First-principles data

DFT-PBEsol run on Ga8 Se1 in I4/mmm finished: computed band gap Eg = 0.00 eV
r2SCAN+rVV10 run on BiCuTe2 in Pnma, (015) surface finished: surface energy per unit area = 0.39 J/m^2
Boltzmann equation in r2SCAN run on Cr2SiO4 in Fddd (remark: without scattering by spins) finished: ratio of largest to smallest principal lattice thermal conductivity at 300 K from the phonon Boltzmann equation at the r²SCAN level = 3.17, minimum over directions of the lattice thermal conductivity κl at 300 K from r2SCAN Boltzmann transport = 7.64 W m-1 K-1, isotropic average of the lattice thermal conductivity at 300 K at the r2SCAN level = 16.86 W m-1 K-1
DFT (r2SCAN) run on I3 Li1 Sn1(011̄2) in R3̄ (remark: perhaps lowered by a distortion) finished: surface energy per unit area = 0.08 J/m^2